DFT results

Ba2AgCuTe2F2 (space group P-4m2, no. 115), at 4 gigapascals | DFT-HSE06 | computed direct gap E<sub>g</sub>,dir: 2.260 eV
GaPbIO<sub>6</sub> (space group P312), (0001) in-plane biaxial strain of +1%, no out-of-plane cell relaxation | G0W0+BSE | ground-state direct-exciton binding energy: 0.537 eV | spectral position of the lowest-energy bright exciton: 4.184 eV | n(589 nm) with excitonic effects: 2.020
CaAsPN<sub>4</sub> (space group Cc) | PET-MAD-S 1.6 (machine-learned potential) | formation energy per atom: -0.57 eV atom⁻¹
gallium phosphide (space group I4mm) | DFT-HSE06 | computed band-gap energy: 0.00 eV [measured: GaP (cubic, F-43m): band gap = 2.26 eV (300 K)]
Pb<sub>2</sub>TiNbO<sub>6</sub> (space group P4/mmm), (001) plane strained biaxially by -1% | CHGNet 0.3.0 (machine-learned potential) | average volume per atom: 13.2 Å3/atom
CsAlTe2 (space group I4/mcm) | SG4 | C13: 6.35 GPa | C33: 59.00 GPa | C44: 10.53 GPa | Poisson's ratio (Hill): 0.255 | longitudinal sound velocity v<sub>l</sub> (polycrystalline): 2.543 km/s | v<sub>t</sub> (polycrystal): 1.458 km/s
rutile vanadium dioxide (space group P4<sub>2</sub>/mnm) | HSE12s (remark: without LO-TO splitting) | highest-frequency Γ mode without LO–TO splitting: 846 cm^-1 [measured: VO2 (low-temperature phase, P21/c): highest zone-centre phonon = 710 cm⁻¹ (infrared-active, E perpendicular to a_m, infrared spectroscopy)]
NH<sub>4</sub>At (space group Imm2), (001) plane strained biaxially by +1% | DFT-r2SCAN (remark: doubtful: two programs disagree under PBEsol) | c-axis lattice parameter: 5.124 angstrom